First-principles data

GW (G0W0@r2SCAN) predicts that Bi1 S3 Sb3 Te3 [Pm, #6] has a calculated band gap of 0.38 eV.

DFT (PBEsol) gives Ag3 Au1 La1 Si2 [Amm2, #38] (remark: doubtful: the k-mesh, or the interpolation on it, may be too coarse) a density of states within about 0.2 eV of the Fermi level of 0.319 states/eV per atom.